Q: What does HSE06 hybrid DFT give for Sn₄S₇O [No. 160]?
A: The energy of mixing from SnS2 and SnO2 in the Fd-3m structure is 26.00 meV/atom.